First-principles data

ZnSe(110) grown on CuAlSe<sub>2</sub>(110) by HSE06 hybrid DFT (remark: this method missed its lab check) => conduction band offset (ZnSe relative to CuAlSe<sub>2</sub>) -0.53 eV
PtIn2 on AlP(001) by r2SCAN meta-GGA => energy per unit interface area 1.12 J m-2
crystalline Os3Cu on amorphous ZrO2 with 7 O/nm² between them by r2SCAN meta-GGA (remark: a learned potential made the glass; this method failed its lab check) => EWF 5.572 eV
BaTe(100) covered by ferroelectric orthorhombic HfO<sub>2</sub>(100) by r2SCAN+rVV10 => work of separation (WoS) 0.85 J m-2, shortest film–substrate distance 2.81 Å, interface dipole barrier 1.04 eV
CdTe–HgZnTe (Hg fraction 0.6875) heterointerface, (001) orientation, at the in-plane lattice constant of CdTe by HSE06 with spin–orbit coupling => conduction band offset (Hg<sub>0.6875</sub>Zn<sub>0.3125</sub>Te relative to CdTe) -0.696 eV, valence band offset (CdTe relative to Hg<sub>0.6875</sub>Zn<sub>0.3125</sub>Te) -0.394 eV, theoretical band gap of CdTe 1.266 eV, theoretical band gap of Hg<sub>0.6875</sub>Zn<sub>0.3125</sub>Te 0.176 eV
crystalline Nb3Zr on amorphous HfO2 by r2SCAN meta-GGA (remark: a learned potential made the glass; this method failed its lab check) => EWF 3.642 eV
LuSi on 4H-SiC(0001) by r2SCAN with HSE06 band edges (remark: this method failed its lab check) => electron injection barrier 1.16 eV, hole injection barrier 1.98 eV
V on F-terminated diamond(110) by r2SCAN with HSE06 band edges (remark: this method failed its lab check) => electron injection barrier 1.32 eV, hole injection barrier 3.98 eV
Fm-3m YB12(100) on Fm-3m KF(100) by r2SCAN+rVV10 with HSE06 band edges (remark: this method failed a lab check: a barrier's change between two metals on one substrate) => electron injection barrier 1.84 eV, hole injection barrier 6.56 eV
Pnnm PtO2(110) on R-3 MgPdF6(21-3-2) by r2SCAN+rVV10 with HSE06 band edges => valence band offset (PtO<sub>2</sub> relative to MgPdF<sub>6</sub>) 2.13 eV, conduction band offset (PtO<sub>2</sub> relative to MgPdF<sub>6</sub>) 0.01 eV
Al<sub>0.5</sub>B<sub>0.5</sub>O<sub>0.33</sub>N<sub>0.78</sub>/Si by r2SCAN meta-GGA (remark: a learned potential made the glass; this method failed its lab check) => gate dielectric density 2.506 g/cm³, relative permittivity of the insulating film at optical frequencies 3.417
Cu<sub>2</sub>MgSiS<sub>4</sub>(110) covered by SnO<sub>2</sub>(100) by r2SCAN+rVV10 => work of separation (WoS) 0.44 J m-2, shortest film–substrate distance 2.02 Å, interface dipole barrier 0.84 eV
InSe(0001) (P-6m2) contacted by YRh<sub>2</sub>(111) by r2SCAN+rVV10 with HSE06 band edges (remark: this method failed a lab check: a barrier's change between two metals on one substrate) => electron injection barrier 0.55 eV, hole injection barrier 0.55 eV
Pnnm OsAs2(101) on P-43n Ag3PO4(100) by r2SCAN+rVV10 => work of separation (WoS) 1.77 J m-2, shortest film–substrate distance 2.00 Å, interface dipole barrier -0.01 eV
ZrSSe on WSSe by r2SCAN+rVV10 with HSE06 band edges => conduction band offset (ZrSSe relative to WSSe) -1.575 eV
Ti<sub>3</sub>Ga on InGaP<sub>2</sub>(001) by r2SCAN with HSE06 band edges (remark: this method failed its lab check) => electron injection barrier 0.51 eV, hole injection barrier 1.22 eV
Ti<sub>5</sub>Si<sub>3</sub> on H-terminated diamond(001) by r2SCAN with HSE06 band edges (remark: this method failed its lab check) => electron injection barrier 4.86 eV, hole injection barrier 0.43 eV
β-Al0.5In0.5GaO3–β-(Al0.75In0.25)2O3 heterointerface, (010) orientation, at the in-plane lattice constant of β-(Al0.75In0.25)2O3 by a dielectric-dependent hybrid with spin–orbit coupling (remark: this method failed a lab check: barrier for holes) => valence band offset (β-Al0.5In0.5GaO3 relative to β-(Al0.75In0.25)2O3) 0.489 eV
Al(111) on a Si<sub>3</sub>N<sub>4</sub>(0001) (β-silicon nitride structure) substrate by r2SCAN+rVV10 (remark: this method failed its lab check) => interfacial cleavage energy 1.55 J m-2, W<sub>adh</sub> (upper limit 2 × metal surface energy) 1.55 J m-2, contact angle (CA) 60 degrees
TiPt<sub>3</sub> on 3C-SiC(110) by r2SCAN with HSE06 band edges (remark: this method failed its lab check) => electron injection barrier 0.54 eV, hole injection barrier 1.68 eV
Bi on GaSb(001) by r2SCAN meta-GGA => energy per unit interface area 0.48 J m-2
YPt2 on AlGaN2(0001) by r2SCAN with HSE06 band edges (remark: this method failed its lab check) => electron injection barrier 2.90 eV, hole injection barrier 1.29 eV
BiFeO<sub>3</sub>(11-20) contacted by LaRu<sub>2</sub>(110) by r2SCAN+rVV10 with HSE06 band edges (remark: this method failed a lab check: a barrier's change between two metals on one substrate) => electron injection barrier 0.92 eV, hole injection barrier 2.46 eV
P3121 GeO2(10-11) on I-42d SiO2(100) by r2SCAN+rVV10 => shortest film–substrate distance 1.63 Å